[hybrid DFT (HSE06)] tetragonal AlIr₂MnY (No. 119) (remark: not the ground state): density of states within about 0.2 eV of the Fermi level = 0.405 states/eV per atom, spin polarisation near the Fermi level = -11.49 %, largest spin moment on one atom = 4.076 μB
[optB86b-vdW] hexagonal GaPdNb (No. 194): density of states within about 0.2 eV of the Fermi level = 0.602 states/eV per atom
[mBEEF] orthorhombic GaTi₂ (No. 71): density of states within about 0.2 eV of the Fermi level = 0.606 states/eV per atom, mean Fermi velocity = 2.934 10⁵ m/s
[N12-SX] ZnZr2Ti (P4/mmm): density of states within about 0.2 eV of the Fermi level = 0.773 states/eV per atom, mean Fermi velocity = 4.231 10⁵ m/s
[vdW-DF3-opt1] rhombohedral In₂Ga₃S₂ (No. 166): density of states within about 0.2 eV of the Fermi level = 0.333 states/eV per atom
[DFT (r2SCAN)] tetragonal In₆ZrMg (No. 123): density of states within about 0.2 eV of the Fermi level = 0.456 states/eV per atom
[r²SCAN+SOC] orthorhombic MoV (No. 74): density of states within about 0.2 eV of the Fermi level = 0.704 states/eV per atom, mean Fermi velocity = 5.038 10⁵ m/s
[DFT (PBEsol)] orthorhombic MoHfB₂ (No. 38): density of states within about 0.2 eV of the Fermi level = 0.160 states/eV per atom, mean Fermi velocity = 4.217 10⁵ m/s, shear modulus (Hill average) = 199.5 GPa, Young's modulus (Hill average) = 476.9 GPa, Drude plasma energy (mean over directions) = 2.764 eV, resistivity times mean free path, ρλ (mean over directions) = 34.12 10⁻¹⁶ Ω m²
[DFT (r2SCAN)] orthorhombic NiPtCoMn (No. 47), (001) biaxial strain, ε = +1.5%: density of states within about 0.2 eV of the Fermi level = 0.513 states/eV per atom, mean Fermi velocity = 5.156 10⁵ m/s, spin polarisation near the Fermi level = -31.88 %, largest spin moment on one atom = 3.874 μB, energy relative to the unstrained cell = 3.490 meV/atom, mean in-plane stress, positive in tension = 2.923 GPa
[DFT (r2SCAN)] hexagonal MoTi₃N₄ (No. 187), with the lattice vectors of W₃MoN₄: density of states within about 0.2 eV of the Fermi level = 0.631 states/eV per atom
[r²SCAN+SOC] rhombohedral TaV₂WC₄ (No. 160): density of states within about 0.2 eV of the Fermi level = 0.400 states/eV per atom
[TASK] tetragonal NiPdGe (No. 129), +1.5% uniaxial deformation along [110]: density of states within about 0.2 eV of the Fermi level = 0.154 states/eV per atom